| formula | symmetry | system | theory | remark | result |
|---|---|---|---|---|---|
| wurtzite BeO | P63mc | Se on O's site, with the pure elements as reservoirs | rev-vdW-DF2 with HSE06 band edges | not converged with the cell's size; not checked against measurements | formation energy with the Fermi level at midgap 8.96 eV; stable charge state q at midgap E_F 0.00 e |
| ordered Mg0.5Zn0.5Se | P-4m2 | Ir_Mg, chemically ordered alloy, elemental reservoirs (Δμ_i = 0 for all species) | HSE06 | a hybrid suits this metal reservoir poorly; not checked against measurements | formation energy with the Fermi level at midgap 4.36 eV; stable charge state q at midgap E_F 0.00 e; formation energy in the +2 charge state with the Fermi level at the valence band maximum 2.95 eV; formation energy in the +1 charge state with the Fermi level at the valence band maximum 3.34 eV; formation energy in the 0 charge state with the Fermi level at the valence band maximum 4.36 eV; formation energy in the -1 charge state with the Fermi level at the valence band maximum 6.88 eV |
| ordered Hf0.5Zr0.5O2 | P-1 | Co_Hf, chemically ordered alloy, elemental reservoirs (Δμ_i = 0 for all species) | r2SCAN with HSE06 band edges | not checked against measurements | formation energy with the Fermi level at midgap 8.55 eV; stable charge state q at midgap E_F -2 e |
| ordered inverse spinel zinc orthostannate | P4122 | La_Sn, Δμ_i = 0 for all elements, relative to the elemental phases | rev-vdW-DF2 with HSE06 band edges | not checked against measurements | formation energy with the Fermi level at midgap -1.23 eV; stable charge state q at midgap E_F -1 e |
| ordered Ga0.875Al0.125As | F-43m | B_i, chemically ordered alloy, elemental reservoirs (Δμ_i = 0 for all species) | r2SCAN with HSE06 band edges | a lower state may be missing; not checked against measurements | formation energy with the Fermi level at midgap 3.96 eV; stable charge state q at midgap E_F 1 e |
| Bi3SbTe6 | R-3m | F_i, chemically ordered alloy, elemental reservoirs (Δμ_i = 0 for all species) | r2SCAN+rVV10 with HSE06 band edges | a lower state may be missing; not checked against measurements | formation energy with the Fermi level at midgap -2.44 eV; stable charge state q at midgap E_F -1 e |
| ferroelectric LiNbO3 | R3c | Cd on Li's site, with the pure elements as reservoirs | rev-vdW-DF2 with HSE06 band edges | not checked against measurements | formation energy with the Fermi level at midgap 2.07 eV; stable charge state q at midgap E_F 1 e |
| Aurivillius-phase SrBi2Ta2O9 | Cmc21 | interstitial Pd, with the pure elements as reservoirs | HSE06 | a lower state may be missing; a hybrid suits this metal reservoir poorly; not checked against measurements | formation energy with the Fermi level at midgap 1.12 eV; stable charge state q at midgap E_F 2 e; formation energy in the +4 charge state with the Fermi level at the valence band maximum -4.75 eV; formation energy in the +3 charge state with the Fermi level at the valence band maximum -3.69 eV; formation energy in the +2 charge state with the Fermi level at the valence band maximum -2.64 eV; formation energy in the +1 charge state with the Fermi level at the valence band maximum -0.26 eV |
| ordered Mg0.5Zn0.5O | Pmc21 | Pd_i, chemically ordered alloy, elemental reservoirs (Δμ_i = 0 for all species) | r2SCAN with HSE06 band edges | a lower state may be missing; not checked against measurements | formation energy with the Fermi level at midgap 3.98 eV; stable charge state q at midgap E_F 1 e |
| B1 lead sulfide | - | Al_i, Δμ_i = 0 for all elements, relative to the elemental phases | r2SCAN+rVV10 with HSE06 band edges | a lower state may be missing; not checked against measurements | formation energy with the Fermi level at midgap -0.11 eV; stable charge state q at midgap E_F 3 e |
| BiSbTe3 | P2/m | Rh_Sb, chemically ordered alloy, elemental reservoirs (Δμ_i = 0 for all species) | HSE06 | an unsure finite-size correction; a hybrid suits this metal reservoir poorly; not checked against measurements | formation energy with the Fermi level at midgap -0.64 eV; stable charge state q at midgap E_F 0.00 e; formation energy in the 0 charge state with the Fermi level at the valence band maximum -0.64 eV |
| zircon (ZrSiO4) | - | Pt_Si, Δμ_i = 0 for all elements, relative to the elemental phases | r2SCAN with HSE06 band edges | not checked against measurements | formation energy with the Fermi level at midgap 11.02 eV; stable charge state q at midgap E_F -1 e |
| ZnTe (zinc telluride) | - | Ar_i, Δμ_i = 0 for all elements, relative to the elemental phases | rev-vdW-DF2 with HSE06 band edges | a lower state may be missing; not checked against measurements | formation energy with the Fermi level at midgap 2.82 eV; stable charge state q at midgap E_F 0.00 e |
| ordered Ga0.5Al0.5Sb | P-4m2 | O_i, chemically ordered alloy, elemental reservoirs (Δμ_i = 0 for all species) | HSE06 | a lower state may be missing; not checked against measurements | formation energy with the Fermi level at midgap -1.76 eV; stable charge state q at midgap E_F 0.00 e; formation energy in the 0 charge state with the Fermi level at the valence band maximum -1.76 eV; formation energy in the -2 charge state with the Fermi level at the valence band maximum -0.19 eV |
| InAlP2 | P-4m2 | Hf on Al's site, with the pure elements as reservoirs | HSE06 | a hybrid suits this metal reservoir poorly; not checked against measurements | formation energy with the Fermi level at midgap 0.57 eV; stable charge state q at midgap E_F 1 e; formation energy in the +1 charge state with the Fermi level at the valence band maximum -0.56 eV; formation energy in the 0 charge state with the Fermi level at the valence band maximum 1.18 eV |
| InAl3As4 | P-43m | Bi on Al's site, an ordered alloy, with the pure elements as reservoirs | HSE06 | not checked against measurements | formation energy with the Fermi level at midgap 2.66 eV; stable charge state q at midgap E_F 0.00 e; formation energy in the +2 charge state with the Fermi level at the valence band maximum 1.29 eV; formation energy in the +1 charge state with the Fermi level at the valence band maximum 1.73 eV; formation energy in the 0 charge state with the Fermi level at the valence band maximum 2.66 eV |